Computed values

MoTe2 (No. 187), 2D sheet, 1 monolayer | LDA | hole conductivity effective mass (directional harmonic mean): 0.666 m0
BiO4Ta (No. 2), zirconium at the bismuth position (site 2 of 2), 1 of 4 replaced | MACE-MPA-0+D3(BJ) (machine-learned potential) | substitution energy E_sub: -4.5 eV
Ag2HgGeSe3Te (Cm), (010) surface, 12.6 Å film | MACE-MPA-0 (machine-learned potential) | surface formation energy: 0.2 J m⁻²
BaMnP2Rh (No. 119), iron at the manganese position, 1 of 5 replaced | MACE-MPA-0 (machine-learned potential) | substitution energy E_sub: 0.1 eV
AgCsMgS2 (No. 67) | HISS | calculated widest band gap in the vicinity of the Fermi level: 3.695 eV | calculated energy of the lowest unoccupied state relative to the highest occupied state: 3.695 eV
MnRh6Pt (Pmmm), neutral H interstitial, 32-atom cell, from the pure elements | r²SCAN | energy of formation: 0.1 eV
(001)-oriented PoSe3 surface (No. 229), 17.6 Å thick film | PET-MAD-S 1.6 (machine-learned potential) | surface formation energy: 0.0 J m⁻²
Mg2Pd4AuBi (R-3m), (11-20) surface, 11.3 Å film | MVS | density of states within about 0.2 eV of the Fermi energy: 0.411 states/eV per atom
ordered Ta0.5Nb0.5W (No. 123), hafnium at the tantalum position, 1 of 8 replaced | HSE06 | substitution energy E_sub: 1.0 eV
(010)-oriented AsBaPt2Sb surface (No. 11), 9.3 Å thick film | MACE-MPA-0 (machine-learned potential) | surface formation energy: 0.6 J m⁻²
TiCo6Al5 (Cmmm) | PBEsol | volume per atom: 11 A^3/atom
Co4Ni (No. 87) | PET-OMat-S (machine-learned potential) | volume per atom: 11 A^3/atom
(110)-oriented SnTi2V surface (No. 123), 9.3 Å thick film | PBEsol | work function Φ: 4.5 eV
Au4Cu (No. 139) | HSE06 (remark: doubtful: it includes the strain energy of another functional's geometry) | heat of formation: 0.0 eV per atom
La3Cu4Al3In (R3m) | PBEsol | density: 6.381 g cm⁻³ | mean nearest-neighbor separation: 2.599 Å | a: 10.75 Å | unit cell dimension c: 6.766 Å | mean nearest-neighbour (NN) distance of aluminum for a coordination number of 4: 2.509 Å | mean nearest-neighbour (NN) distance of indium for a coordination number of 4: 2.667 Å
IrNiSrZn, slab cut parallel to the (11-20) plane, approximately 8 Å thick | PBEsol | a: 5.689 Å | cell parameter along the b axis: 7.298 Å | mean nearest-neighbor separation: 2.519 Å | thickness between the outermost atoms: 6.560 Å
CuIn2Sn2 (C2/c), neutral Sn interstitial, 30-atom cell | PBEsol | maximum host-atom displacement: 2.214 Å
(010)-oriented CoFe2Mn2 surface (No. 69), 5.9 Å thick film | PBEsol (remark: doubtful) | work function Φ: 4.8 eV
B2Ni5Zr (No. 71) | r2SCAN+SOC | density of states within about 0.2 eV of the Fermi energy: 0.412 states/eV per atom
Al6IrSi2 (No. 189) | PBEsol | density of states within about 0.2 eV of the Fermi energy: 0.213 states/eV per atom
AuPt5 (No. 123) | r2SCAN+rVV10 | density of states within about 0.4 eV of the Fermi energy: 1.269 states/eV per atom
ordered In0.5Ga0.5N (No. 9), neutral copper in an interstitial position, 32-atom supercell, referenced to the pure elements | PBEsol | energy of formation: 3.6 eV
InNTi2 MAX phase, zirconium at the titanium position, 1 of 16 replaced | PBEsol | density of states within about 0.4 eV of the Fermi energy: 0.520 states/eV per atom
A15 GeMo3, magnesium at the germanium position, 1 of 8 replaced | MS-PBEl | density of states within about 0.4 eV of the Fermi energy: 0.491 states/eV per atom